Formula, Space group, Functional, Heat of formation [eV per atom]
InAl4P4Sb, R3m, BEEF-vdW, -0.40
NiV2O6, C2/m, DFT (PBEsol), -1.99
BAs, P6_3/mmc, MS-PBEl, 0.97
Sr2PdCuN, P4/mmm, DFT-LDA, -0.56